Calculated properties

With HSE06 on r2SCAN geometries, we obtain for an O atom (bonded to 1 Ga and 3 Zn; 3.68 Å from the defect) at interstitial H (charge -1; as a hydroxyl; nearest metals Zn at 2.3 Å, Zn at 2.4 Å, Zn at 2.6 Å, Zn at 2.7 Å and Ga at 3.0 Å) in amorphous gallium zinc oxide with an atomic Ga:Zn ratio of 1:2 (remark: such values missed their lab check; a learned potential made the glass; metals trap two of the electrons, and in HSE06 such forms are almost never as stable as charge +1; includes a lasting rearrangement of the glass) a C_Q(¹⁷O) of -3.23 MHz.
Calculations on sodium replacing aluminum in alpha-aluminum(III) oxide (charge -1, spin 1/2, about C1 symmetry, nucleus: Al with 6 O at 1.78 to 2.03 Å, 1.96 Å from the atom with the most spin) with r2SCAN on HSE06 geometries (remark: the sign means little, as η is near 1) yield a ²⁷Al quadrupolar coupling constant of 4.18 MHz.
With r2SCAN on HSE06 geometries, we obtain for Mg on Si's site next to P on C's site in 4H-SiC [P63mc] (4H polytype, charge +2, spin 3/2, on the quasi-cubic site of C and the quasi-cubic site of Si, about C3v symmetry, nucleus: Mg with 4 C at 2.09 to 2.36 Å and 1 P at 2.39 Å, part of the defect, 2.09 Å from the atom with the most spin) (remark: the isotropic part lacks core polarization) a ²⁵Mg isotropic hyperfine coupling constant of -4.98 MHz and an anisotropic ²⁵Mg hyperfine coupling constant b (A∥ = a + 2b) of 1.15 MHz.
With r2SCAN with half a core hole, we obtain for an O atom (neighbours Ga at 1.80 Å (which has 4 O), Zn at 1.94 Å (4 O), Zn at 1.99 Å (4 O)) in amorphous In-Ga-Zn oxide (In:Ga:Zn = 1:3:6) (defect-free, quenched sample 7, 1 eV broadening, energy scale calibrated to ZnO's measured peak) (remark: such values missed their lab check; a learned potential made the glass) an O K-edge onset energy (σ = 0.25 Mb) of 532.02 eV, a centre of gravity of the oxygen K-edge X-ray absorption spectrum over 528–548 eV of 539.06 eV, an O K-edge NEXAFS peak position (1st of 2) of 537.6 eV and an energy position of oxygen K-edge XANES peak 2 of 2 of 544.3 eV.
Calculations on O on N's site next to Zr on Al's site in wurtzite AlN [P63mc] (charge -1, spin 1/2, about Cs symmetry, nucleus: Al with 4 N at 1.88 to 1.90 Å, 5.32 Å from the atom with the most spin, mean of 2 alike) with PBEsol on HSE06 geometries yield a ²⁷Al quadrupolar coupling constant of 1.58 MHz and an atomic spin population (Voronoi partitioning) of 0.005 electrons.
Calculations on SiH2Cl2 on a 2×2 GaAs(100) surface terminated in As dimers, one H per dimer (associative (non-dissociative) adsorption at 0.78 nm⁻²) with HSE06-D3//r2SCAN+rVV10 (remark: not checked against measurements) yield a binding energy to the surface (negative if bound) of -0.58 eV.
Calculations on the gas-phase oxidative addition Pt(CH3)2(CO)2 + CH4 → PtH(CH3)3(CO)2 with transition-state theory with Eckart tunneling on ωB97M-V//ωB97X-D3(BJ) (remark: this method missed its lab check on rates; may be far slower at low pressure) yield a log10 of the reaction efficiency k/k_coll at 100 °C in the high-pressure limit of -36.5, a log10 of the reaction efficiency k/k_coll at 200 °C in the high-pressure limit of -29.6, a log10 of the reaction efficiency k/k_coll at 300 °C in the high-pressure limit of -25.1 and a log10 of the reaction efficiency k/k_coll at 400 °C in the high-pressure limit of -21.9.
Calculations on Cu on Ti's site in anatase TiO2 [I41/amd] (net spin 3 μB at charge 0 and 2 μB at charge -1) with DFT (r2SCAN) (remark: the same atoms are lower as another defect; the host also self-traps holes; from an extrapolated curve; such barriers missed their lab check, and real ones can be far lower) yield a ΔEb for hole capture, q = -1 (classical, from potential energy curves along the configuration coordinate) of 0.11 eV and a ΔEb for h⁺ capture (Marcus), initial charge state -1 of 0.12 eV.
Calculations on the manganese–vacancy complex (Mn_Ga–V_N) in wurtzite gallium mononitride (charge +1, spin 2, about Cs symmetry, nucleus: Ga with 4 N at 1.94 to 1.96 Å, 3.13 Å from the atom with the most spin, mean of 2 alike) with hybrid DFT (HSE06) yield a ⁶⁹Ga quadrupole coupling constant of 6.84 MHz, a quadrupolar asymmetry parameter ηQ of 0.59, an atomic spin population (Voronoi partitioning) of 0.010 electrons, a PAW-sphere s spin population of the atom of 0.003 electrons, a p-projected spin magnetization within the atom's PAW sphere of 0.005 electrons and an atomic d spin population ρd (PAW sphere) of 0.002 electrons.
With HSE06 on r2SCAN geometries, we obtain for an H atom (neighbours In at 1.71 Å (which has 4 O), Zn at 2.05 Å (4 O); nearest O at 2.31 and 2.39 Å) at an O vacancy with one H 3.3 Å away (charge -1; as H on metal; the missing O was bonded to 2 In and 2 Zn; the metals nearest to the vacant site are In at 1.6 Å, Zn at 1.8 Å, Zn at 2.0 Å, Zn at 2.3 Å and Zn at 3.6 Å) in amorphous In-Ga-Zn oxide (In:Ga:Zn = 5:1:6) (remark: such values missed their lab check, which had only other elements; a learned potential made the glass; it may ionize in a larger cell; metals trap two of the electrons, and in HSE06 such forms are almost never as stable as charge +1) a ²H NMR quadrupolar coupling parameter C_Q of 0.077 MHz and a ηQ of 0.03.
Calculations on gold replacing germanium in Ge4Se3S [P-1] (ordered alloy, Wyckoff position 2i with 1 S and 2 Se neighbors at an average distance of 2.53 Å) with hybrid DFT (HSE06) (remark: a further charge may be stable) yield a highest stable charge q of 0.00 e.
With DFT (r2SCAN), we obtain for an O atom (bonded to 1 In and 2 Ga; 3.85 Å from the defect) at an O vacancy holding two H (charge 0; as two H on metals; the missing O was bonded to 4 In; nearest metals In at 2.2 Å, In at 2.2 Å, In at 2.3 Å, In at 2.4 Å and Ga at 3.7 Å) in amorphous indium gallium oxide with an atomic In:Ga ratio of 2:1 (remark: not checked against measurements; a learned potential made the glass; with the core hole its sign may differ) an initial-state oxygen 1s core-electron binding energy minus its mean value in the film without defects of -0.19 eV and an initial-state O 1s core-level binding energy shift relative to the same atom in the defect-free structure of 0.05 eV.
Calculations on a free-standing (001) film of 6 cation layers cut from polar orthorhombic (Pca21) ZrO2 (polar axis c, 1×2 cell, with 2 × (OH⁻ added on the positive face and H⁺ added on the negative face), doped with 2 Sc for Zr and 1 O vacancy per 53 Å² cell, dopants in the outermost cation layer at the polarization's negative face) with r2SCAN+rVV10 (remark: not checked against measurements; sensitive to the arrangement of H; the k-mesh can miss a band edge) yield an ionization energy at the positive polar face of 6.53 eV, an ionization potential (IP) of the negative polar face of 5.57 eV, an electron affinity of the positive polar surface of 2.66 eV, an electron affinity (EA) on the face with negative polarisation charge of 1.70 eV and a calculated band gap Eg (counting any surface states) of 3.9 eV.
With rev-vdW-DF2, we obtain for the surface reaction AlCl3* + NiCl2* ⟶ AlCl4* + NiCl* on the Al-terminated NiAl(100) slab (remark: this method puts whole depositions too far uphill) a reaction energy for separately adsorbed reactants and products of 0.25 eV.
Calculations on a C atom (bonded to H, N and C; one of 2 alike) of intact adsorbed pyridine on Cl-terminated Si0.5Ge0.5(100)-(2×1) (one Cl per dimer atom) (adsorbate coverage of 0.82 per nm²) with HSE06 ΔSCF on r2SCAN+rVV10 geometries (remark: not checked against measurements; one random arrangement of the alloy; a bond of the surface opens; less sure, as electrons probably drifted into a level that the hole pulls down) yield a shift in C 1s binding energy from C bonded to H, N and C in gaseous pyridine of 0.61 eV.
With hybrid DFT (HSE06), we obtain for Ti on Si's site next to a vacancy of N in beta-Si3N4 [P63/m] (on the N site with 3 Si neighbours at a mean 1.73 Å, net spin 0 μB at charge +1 and 1 μB at charge 0) (remark: such barriers missed their lab check, and real ones can be far lower) a ΔEb for hole capture, q = 0 (classical, from potential energy curves along the configuration coordinate) of 0.40 eV and a ΔEb for h⁺ capture (Marcus), initial charge state 0 of 0.37 eV.
Calculations on the etch step (*Si)(*SiH)SiI2 → the surface without it + SiI2(g) (SiI2 leaving; once the site has reacted with 1 HI) on H-covered Si(110) with one adatom bound to each topmost Si (1.25 nm² slab model) with HSE06-D3(BJ)//r2SCAN+rVV10 (remark: r2SCAN+rVV10 missed its lab check on desorption) yield a reaction energy (products separated) of 1.46 eV and an E_des of the gaseous product of 0.88 eV.
Calculations on an O atom (bonded to 1 In, 1 Ga and 1 Zn at 1.84 to 2.11 Å) in non-crystalline In–Ga–Zn oxide with [In]:[Ga]:[Zn] = 5:1:3 (quenched structure 5, no defects) with LAK on r2SCAN geometries (remark: such values missed their lab check; a learned potential made the glass) yield a C_Q(¹⁷O) of 5.12 MHz.
Calculations on the pre-reactive complex for the protonolysis reaction AlH(CH3)2 + H2O2 → AlH(CH3)(OOH) + CH4 in the gas phase (spin multiplicity 1) with ωB97X-D3(BJ) yield a length of the Al–C bond that is cleaved in the reaction of 1.96 Å, a MBO(Al–C) for the bond broken during the reaction of 1.05, a length of the H–O bond that is cleaved in the reaction of 0.97 Å, a MBO(H–O) for the bond broken during the reaction of 0.94, a distance between the Al and O atoms that become bonded in the reaction of 2.05 Å and a Mayer bond index of the Al-O bond that the reaction creates of 0.45.
Calculations on the reaction Ti(N(CH3)2)2(Cp)* → Ti(N(CH3)2)(Cp)* + N(CH3)2* on Si/Ti-terminated C54-TiSi2(131) (axes a < b < c) with optB88-vdW//rev-vdW-DF2 (remark: this method puts whole depositions too far uphill) yield a reaction energy for separately adsorbed reactants and products of -0.52 eV.
Calculations on elemental iron [Im-3m] (tensile loading in the [110] direction, uniaxial stress state) with DFT (PBEsol) (remark: past the first instability in PBEsol) yield a deformation energy ΔE at 15% strain in tension of 170.4 meV atom⁻¹, a deformation energy ΔE at 17.5% strain in tension of 220.6 meV atom⁻¹, a deformation energy ΔE at 20% strain in tension of 273.2 meV atom⁻¹, a deformation energy ΔE at 22.5% strain in tension of 327.6 meV atom⁻¹, a deformation energy ΔE at 25% strain in tension of 384.0 meV atom⁻¹ and a deformation energy ΔE at 27.5% strain in tension of 442.3 meV atom⁻¹.
Calculations on an O atom (bonded to 1 In, 1 Ga and 1 Zn; to 2 In, 1 Ga and 1 Zn without the defect; 1.89 Å from the defect) at interstitial H (charge -1; as a hydroxyl; nearest metals In at 2.4 Å, Ga at 2.5 Å, In at 2.5 Å, In at 2.6 Å and Zn at 2.7 Å) in non-crystalline In–Ga–Zn oxide with [In]:[Ga]:[Zn] = 4:1:1 with HSE06 on r2SCAN geometries (remark: such values missed their lab check; a learned potential made the glass; it may ionize in a larger cell; metals trap two of the electrons, and in HSE06 such forms are almost never as stable as charge +1; includes a lasting rearrangement of the glass) yield a C_Q(¹⁷O) of 4.67 MHz.
With HSE06+D3(BJ), we obtain for a Se vacancy with added N near the interface of amorphous Al2O3 on monolayer WSe2 (1.6 Å into the monolayer WSe2 from interface 1) (remark: one site in one model; includes a wider rearrangement of the stack; not checked against measurements) an E_bind of N (isolated-atom reference, positive = stable against loss of the atom), same charge 0 with and without the atom of 6.61 eV, an E_bind of N (isolated-atom reference, positive = stable against loss of the atom), same charge -1 with and without the atom of 7.40 eV, a passivation energy relative to a free N atom (positive for binding), EF at the valence-band edge of monolayer WSe2 of 6.61 eV, a passivation energy relative to a free N atom (positive for binding), mid-gap Fermi level of monolayer WSe2 of 7.05 eV and an Eb (>0 bound, free N atom reference) with EF at the CBM of ML WSe2 of 7.40 eV.
Calculations on an initially uncovered monoclinic-phase HfO2 (-111) facet following adsorption of 5.3 HF per square nanometre (A = 1.31 nm² per surface cell) with r2SCAN+rVV10 (remark: a rebuilt layer, which a real surface needn't reach) yield an E_HOMO of the slab's top half (vs. vacuum level) of -7.34 eV and a conduction band minimum of the slab's upper half relative to vacuum of -2.54 eV.
Calculations on surface-bound NH2 on the mixed Si/Ti-terminated (0001) plane of Ti5Si3 (lateral cell area: 1.44 nm²) with rev-vdW-DF2 (remark: the surface itself rearranges; at best metastable in rev-vdW-DF2; the program warned about an electronic state) yield a work function Φ at 13.9 nm⁻² of 2.48 eV and a mean net charge per adsorbate from Bader analysis, coverage 13.9 per nm² of -0.73 e.
With RPBE//r2SCAN+rVV10, we obtain for the reaction Sb(CH3)3(g) → Sb(CH3)2* + CH3* (dissociative adsorption; Sb(CH3)2 goes to the P atom and CH3 to the In atom) at two bonded surface atoms (bare In and bare P) on InP(110) (clean surface) (lateral cell size 1.47 nm²) (remark: not checked against measurements) a reactant Ead (negative for exothermic adsorption) of -0.21 eV and a reaction energy relative to the separated reactants of -0.12 eV.
With harmonic transition-state theory on rev-vdW-DF2, we obtain for the surface reaction SiH2I2* ⟶ SiH2I* + I* over Si-terminated MnP-type RhSi (011) (b < a < c) bearing 12.6 Si per nm² of precoverage (lateral cell area: 1.58 nm²) (remark: this method missed its lab check on clean surfaces' barriers; the search may have missed a lower arrangement of the layer) a log10(k1/s⁻¹), forward step, T = 200 °C of 9.8, a log10(k1/s⁻¹), forward step, T = 300 °C of 10.3, a log10(k1/s⁻¹), forward step, T = 400 °C of 10.6, a log10(k_rev/s⁻¹) at 300 °C, per site at unit coverages of 1.6 and a log10 of the reactive sticking probability at 300 °C of -1.2.
Calculations on the cleavage of the Ge–Ge bond in the Ge cluster model GeH2(GeH3)-GeH3 by aqueous HF2⁻ (with 2 extra water molecules treated explicitly, 1 mol L⁻¹ etchant, direct pathway involving no adduct) with ωB97M-V/C-PCM//B3LYP-D4 (remark: this method missed its lab check; the change with temperature is unreliable; a lower path may exist; ωB97M-V's barriers for Ge and SiGe are far above those from measured etch rates) yield a log10 of the Eyring rate constant per bond (s⁻¹) at 80 °C and 1 M etchant of -10.9.
With r2SCAN+rVV10, we obtain for the reaction O-H* + AlMe2Cl → O-AlMe2* + HCl (first ligand exchange) on α-cristobalite SiO2(101) at a hydroxyl coverage of 4.9 nm⁻² (one OH per silanol Si) (lateral cell size 1.63 nm²) a calculated thin-slab band gap including surface states before the reaction of 6.71 eV and a calculated thin-slab band gap including surface states after the reaction and removal of any gaseous product of 4.83 eV.
With DFT (PBEsol), we obtain for interstitial manganese diffusion in zinc blende boron nitride (path: the lowest for long-range travel, charge +2) (remark: a change of spin could lower the barrier; a rival form or path lies close; not checked against measurements) a migration volume ΔVm = ∂Em/∂P of 1.3 Å³, a rate of change of the diffusion barrier with equibiaxial tensile strain in the (001) plane, lowest value over orientations of -75 meV/%, a strain derivative of the migration barrier for biaxial strain in the (001) plane (tensile positive), maximum over orientations of 6 meV/%, a lowest (signed) strain coefficient of the migration energy among orientations, under uniaxial tension along [110] of -158 meV/% and a max. dE_m/dε over orientations (uniaxial stress ∥ [110], tensile ε > 0) of 164 meV/%.
With binary-encounter-Bethe (BEB) theory on G0W0 levels//ωB97X-D3(BJ), we obtain for gaseous AlCl(NMe2)2 (name: chlorobis(dimethylamido)aluminium) (remark: not checked against measurements) a total cross section for ionization by electron impact at 70 eV of 23.3 Å², a total cross section for ionization by electron impact at 100 eV of 22.5 Å², a total cross section for ionization by electron impact at 200 eV of 17.6 Å², a total cross section for ionization by electron impact at 500 eV of 10.2 Å² and a total cross section for ionization by electron impact at 1000 eV of 6.14 Å².
Calculations on platinum replacing gallium in GaAl7N8 [Cm] (ordered phase of the alloy) with hybrid DFT (HSE06) yield a zero-phonon transition energy for hole capture by the q = -1 defect of 2.80 eV, a Franck-Condon shift dFC for capture of a hole by a center of charge -1 of 0.61 eV, an average vibrational quantum for hole capture by a center of charge -1 of 71 meV, a Huang–Rhys factor (lower bound) for hole capture in the -1 charge state of 8.7, a classical activation energy for non-radiative capture of a hole by the defect with charge -1 of 1.95 eV and an emission maximum assuming radiative hole capture by a center of charge -1 of 2.19 eV.